1. rhombohedral HgTi(BO3)2 (R-3, rhombohedral): r²SCAN formation enthalpy -2.35 eV/atom